Simulation summary

r2SCAN gives IrBaO2 (Cmcm) a calculated band gap with SOC of 0.00 eV.
r2SCAN gives CoPt4Cu5 (P-1) a calculated band gap with SOC of 0.00 eV.
r2SCAN gives Hf6P2N (C2/m) a calculated band gap with SOC of 0.00 eV.
r2SCAN gives Rh5CoHf6 (Cmmm) a calculated band gap with SOC of 0.00 eV.